CCHCO* → CCHC* + O* on Ir(100) was studied in rev-vdW-DF2 (remark: not checked against measurements), where its reaction energy with each species adsorbed separately equals 0.72 eV.

the reaction N2H4* → 2 NH2* on Rh(111) precovered with 1.9 (MeCp) per nm² (lateral cell area: 1.57 nm²) was studied in r2SCAN+rVV10//rev-vdW-DF2 (remark: not checked against measurements; the slab's lower magnetic state isn't used), where its reaction energy with each species adsorbed separately equals -1.49 eV.

the reaction Si3H8* → SiH3SiHSiH3* + H* on Ni/Si-terminated NiSi(111) precovered with 2.6 PF3 per nm² (1.16 nm² cell) was studied in optB88-vdW//rev-vdW-DF2 (remark: not checked against measurements; an adsorbed state may be short-lived), where its reaction energy with each species adsorbed separately equals -1.22 eV.

Within r2SCAN+rVV10//rev-vdW-DF2, the reaction Ni(iPr-amd)2* → Ni(iPr-amd)* + iPr-amd* on Al-terminated Ni2Al3(10-11) (iPr-amd: N,N'-diisopropylacetamidinate) (remark: this method puts whole depositions too far uphill) is found to have a reaction energy with each species adsorbed separately of -1.32 eV.

Within RPBE//rev-vdW-DF2, the reaction Al(C₂H₅)Br* → Al(C₂H₅)* + Br* on Al-terminated D023-ZrAl₃(110) (remark: this method puts whole depositions too far uphill) is found to have a reaction energy with each species adsorbed separately of -0.17 eV.

CH₃F(ads) → CH₃(ads) + F(ads) on Al-terminated NiAl(100) was studied in optB88-vdW//rev-vdW-DF2 (remark: not checked against measurements), where its reaction energy with each species adsorbed separately equals -3.21 eV.

splitting of CH₃NH₂* into CH₃* + NH₂* on the mixed aluminum/ruthenium-terminated RuAl(110) surface was studied in optB88-vdW//rev-vdW-DF2 (remark: not checked against measurements), where its reaction energy with each species adsorbed separately equals -0.08 eV.

Within rev-vdW-DF2, *MoO₂ → *MoO + *O on Mo(110) predosed with carbon to 7.1 atoms nm⁻² (lateral cell area: 1.12 nm²) (remark: this method puts whole depositions too far uphill; the surface itself rearranges; the layer rearranges into a higher form than its reference, and a lower one may exist; the layer rearranges into a lower form than its reference; the layer has a lower arrangement that the search missed; the search may have missed a lower arrangement of the layer; may include a further rebuilding of the surface) is found to have a reaction energy with each species adsorbed separately of -0.92 eV.

Within r2SCAN+rVV10//rev-vdW-DF2, the reaction CH2CCHN* → CH2CCN* + H* on Al/Cu-terminated θ-CuAl2(101) (remark: not checked against measurements; the surface itself rearranges) is found to have a reaction energy with each species adsorbed separately of 0.62 eV.

The ligand transfer F* + BCl3 → Cl* + BFCl2, which hands Cl to a top Sn atom (originally bonded to 6 F; already with 2 Cl in place of as many F) on (001) facet of SnF₄ (A = 1.65 nm² per surface cell) was studied in ωB97M-V//r2SCAN+rVV10 (remark: not checked against measurements; a state may be metastable), where its overall reaction energy for the lowest-energy surface structure found, separated reactants to separated products equals -0.40 eV.